Compound  Symmetry  measured  Theory  D$_{calc}$ [g/cm³]  Formation energy ΔE$_{cp}$ relative to the most competing phases [meV/atom]  Energy of cohesion [eV per atom]
Ag$_{2}$GeS$_{3}$  Cmc2$_{1}$  density 4.82 g/cm³ (orthorhombic, experimental)  r²SCAN  4.76  0  3.38